1. W (Im-3m), ordered alloy with Sc on 1 of 16 W sites, neutral W15Sc cell of symmetry Pm-3m, in tension along [100], other stresses relaxed: r2SCAN meta-GGA transverse strain (perpendicular to the load and to [010], at 15% tensile strain) -4.2 %, transverse strain (perpendicular to the load and to [010], at 17.5% tensile strain) -5.0 %, transverse strain (perpendicular to the load and to [010], at 20% tensile strain) -5.9 %
2. cubic ruthenium (Fm-3m), under [100] uniaxial compressive stress: r2SCAN meta-GGA (remark: run without spin, though a magnetic state lies lower at the highest stress; past the first instability in r2SCAN) transverse strain (perpendicular to the load and to [010], at 16% compressive strain) 7.8 %
3. cubic zirconium nitride (Fm-3m), under uniaxial tension along [111], all other stress components relaxed: r2SCAN meta-GGA (remark: past the first instability in r2SCAN) transverse strain (along [1-10], at 35% tensile strain) -4.2 %, transverse strain (along [1-10], at 37.5% tensile strain) -4.1 %, transverse strain (along [1-10], at 40% tensile strain) -4.1 %, transverse strain (along [1-10], at 42.5% tensile strain) -4.2 %, transverse strain (along [1-10], at 45% tensile strain) -4.2 %, transverse strain (along [1-10], at 47.5% tensile strain) -4.4 %